DFT results

Compound  Case  Functional  Remark  s-orbital spin population in the atom's PAW sphere [electrons]  p spin population ρp inside the atom's PAW sphere [electrons]  d spin density integrated over the atom's PAW sphere [electrons]
amorphous InGaZnO4 (cooled at 270 K/ps)  In atom (neighbours O at 2.03, 2.04, 2.07 and 2.31 Å; nearest metal In at 3.18 Å; 2.18 Å from the defect) at an O vacancy (charge +1; the missing O was bonded to 1 In, 1 Ga and 2 Zn; nearest metals Ga at 1.9 Å, In at 2.2 Å, Zn at 2.4 Å, Zn at 2.6 Å and Ga at 3.4 Å)  HSE06 on r2SCAN geometries  a learned potential made the glass; this form is never the stable one in HSE06  0.014  0.013  0.006